Computed values

With PBE+U, we obtain for CoMg₃O₄ in Pm3̄m a calculated least direct gap of 3.01 eV. With r2SCANh, we obtain for Ra₃TeF₄ in P4/mmm a calculated least direct gap of 3.22 eV, a density of 6.95 g/cm³ and an energy above competing phases of 2 meV/atom.